r2SCAN meta-GGA predicts that BaYCuS$_{3}$ in Cmcm has a density of 4.61 g/cm³, an energy above competing phases of -59 meV/atom and a cohesive energy of 5.14 eV/atom.
r²SCAN+rVV10 gives matlockite-type lead fluoroiodide a density of 7.43 g/cm³, an energy above competing phases of -15 meV/atom and a cohesive energy of 3.50 eV/atom.
DFT (PBE) gives LuYHg2 in Fm-3m a density of 10.97 g/cm³, an energy above competing phases of 0 meV/atom, a cohesive energy of 2.67 eV/atom and a states at Fermi level of 0.77 per eV per atom.
r2SCAN meta-GGA predicts that CrSiAs in C2/m has a density of 6.05 g/cm³, an energy above competing phases of 267 meV/atom, a cohesive energy of 3.70 eV/atom and a states at Fermi level of 0.39 per eV per atom.